Simulation summary

| Formula | Symmetry | Case | Theory | Theoretical band gap E_g [eV] |
|---|---|---|---|---|
| cubic ordered Ba0.5Sr0.5ZrO3 | Fm-3m, No. 225 | constrained to the BaSrTi2O6 lattice | DFT-r2SCAN | 4.11 |